First-principles data

harmonic transition-state theory on RPBE//rev-vdW-DF2 run on Mo–ring bond cleavage in adsorbed Mo(cyclo[CCHCHCHCHCH]) on Mo(321), giving Mo* and cyclo[CCHCHCHCHCH]* (remark: the barrier may be far too high, as the path may not begin at the reactant's lowest pose) finished: 200 °C forward rate constant, log10(k/s⁻¹) = -3.2, 300 °C forward rate constant, log10(k/s⁻¹) = -0.5, 400 °C forward rate constant, log10(k/s⁻¹) = 1.5, log10 kb (s⁻¹ per site, unit coverages) at 300 °C = 2.5
DFT-HSE06 run on B4 ZnO, copper-nitrogen pair (Cu(Zn)–N(O)), charge +2, spin 1, about Cs symmetry, nucleus: O with 1 Cu at 1.85 Å and 3 Zn at 1.96 to 2.00 Å, 2.99 Å from the atom with the most spin, mean of 2 alike finished: spin-up minus spin-down p occupation in the atom's PAW sphere = 0.060 electrons
PBE0-D3(BJ)//ωB97X-D3(BJ) run on reaction LuCl2(g) + e⁻ → LuCl⁺(g) + Cl⁻(g) + e⁻ (remark: not checked against measurements) finished: thermochemical reaction threshold ΔE(0 K) = 7.99 eV
r2SCAN+rVV10 run on amorphous Si3N4 with 4.3×10¹⁴ cm⁻² NH2 and 4.3×10¹⁴ cm⁻² NH, full inhibitor layer of benzaldehyde (bound by benzaldehyde + H* → C7H7O*), 1.16 nm² supercell, coverage of 4.3 molecules/nm² (remark: one patch of a glass that a learned potential made; the slab has a lower form; this layer may not form) finished: mean d_C-N at the adsorbate-surface interface = 1.44 Å, average Bader partial charge of the largest surface-bound fragment of a molecule = 0.34 e, difference in cell dipole moment, inhibited minus uninhibited surface (positive if its positive end points outward) = -0.15 e Å
r2SCAN+rVV10 run on a-SiO2 (4.1 Si-CH3/nm²), etch step (*O)2Si(CH3)2 + HF(g) + NH3(g) → (*O)2SiF(CH3) + CH4(g) + NH3(g) (HF replacing CH3, with NH3 as the proton's relay), attack on the 1.84 Å bond of the Si with pre-reaction bonds to O (1.64, 1.65 Å) and C (1.84, 1.85 Å), in a cell of 1.45 nm² (remark: may include the release of crowding strain; one patch of a glass that a learned potential made; one site of one small amorphous model) finished: ΔE_ZPE (separated reactants → separated products) = 0.00 eV
DFT-PBEsol run on wurtzite ZnO with Mg on 50% of the cation sites, with the dopants confined to every second basal plane, stress-free, Zn24Mg24O48 cell, uniform polarization reversal through the layered hexagonal structure (remark: the same calculation in r2SCAN+rVV10 missed its lab check; real films switch at far lower fields) finished: intrinsic coercive field from max. dE/dP along the path, forward switching = 10.0 MV/cm, homogeneous-switching coercive field from the path's steepest slope, backward = 10.0 MV/cm
DFT-r2SCAN run on amorphous 2:3:1 indium-gallium-zinc oxide, In atom (bonded to 6 O; 3.75 Å from the defect) at interstitial H (charge -1; as H on metal; nearest metals In at 1.8 Å, Ga at 1.8 Å, Zn at 2.8 Å, Ga at 3.0 Å and In at 3.1 Å) (remark: such values missed their lab check, which had only other elements; a learned potential made the glass; usually not the lowest form at this charge) finished: ¹¹⁵In quadrupolar coupling constant C_Q = -227 MHz, EFG asymmetry parameter η = 0.81
DFT-r2SCAN run on amorphous oxide of Ga and Zn in the atomic ratio 1:5, Zn atom (bonded to 4 O; 2.60 Å from the defect) at interstitial H (charge -1; as H on metal; nearest metals Zn at 1.6 Å, Zn at 1.8 Å, Zn at 2.6 Å, Ga at 2.9 Å and Zn at 3.2 Å) (remark: not checked against measurements; a learned potential made the glass; usually not the lowest form at this charge; without the cell's charged background, about 0.2 eV higher per unit of positive charge; with the core hole its sign may differ) finished: Zn 1s BE shift (initial state only) vs. mean Zn BE of the defect-free film = -0.76 eV, initial-state Zn 1s core-level shift (CLS) from the same atom's binding energy in the pristine structure = -0.09 eV